First-principles data

| Formula | Symmetry | Theory | Longitudinal sound velocity vl (polycrystalline) [km s⁻¹] | Transverse elastic wave velocity in the polycrystal [km s⁻¹] | θD^el [K] |
|---|---|---|---|---|---|
| tetragonal beryllium magnesium zinc telluride (BeMgZn₂Te₄) | P4̄2m | HSE06 hybrid DFT | 4.018 | 2.167 | 236.3 |
| cubic scandium gallium oxide (Sc₆Ga₂O) | Fm3̄m | DFT (PBEsol) | 5.910 | 3.341 | 421.6 |
| La2Co4B2SiGe | Amm2 | DFT (PBEsol) | 5.553 | 3.206 | 433.9 |
| monoclinic Ni-Cu-Ag compound NiCuAg₃ | Cm | DFT (PBEsol) | 4.289 | 1.843 | 255.2 |
| CuAg3Br4 | P-43m | DFT (PBEsol) | 2.961 | 0.996 | 112.6 |
| rhombohedral Sr-Y-Al-Ga compound SrYAlGa₃ | R3m | DFT (PBEsol) | 4.713 | 2.803 | 338.2 |
| Ga2AlAs3 | C222 | DFT (PBEsol) | 5.144 | 2.962 | 345.7 |
| cubic gold silicide (Au₇Si) | Fm3̄m | MACE-MPA-0 (machine-learned potential) | 2.892 | 0.677 | 88.10 |
| Mn3Ni | Pm-3m | MEAM (force field) | 5.247 | 2.493 | 363.5 |
| orthorhombic zirconium tungsten silicide (ZrWSi) | Ima2 | DFT (PBEsol) | 5.756 | 3.210 | 419.5 |
| monoclinic magnesium cadmium zinc sulfide (MgCdZn₂S₄) | Cm | HSE06 hybrid DFT | 5.186 | 2.623 | 312.8 |
| orthorhombic Cs₂SiAsP | Ima2 | DFT (PBEsol) | 2.717 | 1.441 | 148.9 |